First-principles data

compound; space group; case; theory; DOS within ~0.4 eV of EF [states/eV per atom]
MgCuSnS4; Imma; Bi substituting for Mg, 1 in 4; HSE12; 0.317
AuAg4In7; Amm2; neutral V_In (6-fold site), calculated in a cell of 24 atoms; r2SCAN meta-GGA; 0.358